DFT results

atomic oxygen adsorbed on molybdenum (110) by rev-vdW-DF2 → shortest O–Mo bond length between adsorbate and surface 2.03 Å